{"formula": "AlN", "sg": "P63mc", "case": "(10-10) inversion domain boundary with the IDB* structure, under 3% compressive strain along the plane's normal, counting the work against that constant stress", "xc": "PBEsol on r2SCAN geometries", "remark": "not checked against measurements", "fault energy per unit area [mJ/m²]": 288}
{"formula": "InP", "sg": "F-43m", "case": "CTB on (111), a rotation twin", "xc": "LDA on r2SCAN geometries", "remark": "not checked against measurements", "fault energy per unit area [mJ/m²]": 10.4}
{"formula": "GaP", "sg": "F-43m", "case": "CTB on (111), a rotation twin, with 2×10²⁰ free holes per cm³", "xc": "HSE06 on r2SCAN geometries", "remark": "not checked against measurements; the cell has little or no gap", "fault energy per unit area [mJ/m²]": 16.8}
{"formula": "ZnO", "sg": "P63mc", "case": "I1 stacking fault on (0001), under 3% compressive strain along the plane's normal, counting the work against that constant stress", "xc": "LDA on r2SCAN geometries", "remark": "not checked against measurements", "fault energy per unit area [mJ/m²]": 32.0}